With revPBE, we obtain for Al3 Ga2 In1 P6 (space group #8) (remark: doubtful: it includes the strain energy of another functional's geometry) an E_form of -0.5 eV atom⁻¹.

With MACE-MPA-0 (machine-learned potential), we obtain for La8 O4 S7 Se1 (space group #1) an atomic volume of 23 A^3/atom.

With DFT (r2SCAN), we obtain for a neutral missing yttrium atom in Al2 Y1 (space group #227) (supercell of 48 atoms) an average displacement of first-nearest-neighbor atoms away from the defect site of -0.014 Å and a largest host-atom relaxation distance of 0.218 Å.

Calculations on Hf1 N2 Ta1 (space group #187) with DFT (PBEsol) yield an E_form of -1.6 eV atom⁻¹.

Calculations on a neutral Mo-on-S antisite (next to 3 Mo) in ZrMoS4 (space group P-6m2) (24-atom cell, from the pure elements) with PET-OMAD-S (machine-learned potential) (remark: doubtful: it includes the strain energy of another functional's geometry) yield an E_form of 3.9 eV.

With optB86b-vdW, we obtain for a freestanding sheet of Hf1 S6 Zr2 (space group #12) (1-layer-thick film) a valence band maximum below the vacuum level of 6.5 eV.

With MACE-MPA-0 (machine-learned potential), we obtain for a neutral missing oxygen atom (site 2 of 3) in Mg3 O4 Zn1 (space group #47) (32-atom supercell, referenced to the pure elements) an E_form of 5.9 eV.

Experiment gives TiN (Fm-3m) a formation enthalpy of -336 kJ/mol (NaCl type, 298 K). Calculations on rock salt TiN (space group #225) with WC (remark: doubtful: it includes the strain energy of another functional's geometry) yield an E_form of -1.9 eV atom⁻¹.

Calculations on a (10-10)-oriented surface of C1 N2 Ti3 (space group #164) (5.2 Å thick film) with DFT-LDA yield an electron work function of 3.8 eV.

With SevenNet-0 (machine-learned potential), we obtain for cobalt replacing ruthenium in Al4 Ni1 Ru1 (space group #166) (substituted fraction x = 1/4) a substitution energy E_sub of -0.1 eV.

With AM05, we obtain for a neutral interstitial copper atom in Se (space group #152) (27-atom supercell, referenced to the pure elements) (remark: doubtful: it includes the strain energy of another functional's geometry) an E_form of 1.8 eV.

With MACE-MPA-0 (machine-learned potential), we obtain for niobium replacing hafnium in Hf1 Si4 Ti1 (space group #22) (substituted fraction x = 1/6) a substitution energy E_sub of -0.5 eV.

With DFT (PBEsol), we obtain for Zr substituting for Lu (site 2 of 2) in Lu2NbVO8 (space group I-4) (1 in 4) a total spin magnetic moment of the cell of 1 μ_B and a highest spin moment of any atom of 0.348 μ_B.

Calculations on the (100) surface of matlockite-type SrFCl (space group P4/nmm) (8.3 Å film) with vdW-DF2 yield a valence band maximum below the vacuum level of 6.7 eV.

With PBE+D3(BJ), we obtain for a neutral O vacancy (site 4 of 6) in MgZn5O6 (space group P3m1) (36-atom cell) a theoretical widest gap in the density of states around EF of 1.139 eV and a theoretical HOMO-LUMO energy gap ΔEHL of 1.139 eV.

Calculations on Se4 Sn1 Zr1 (space group #82) with r2SCAN+rVV10 yield an average electron effective mass of 0.63 mₑ.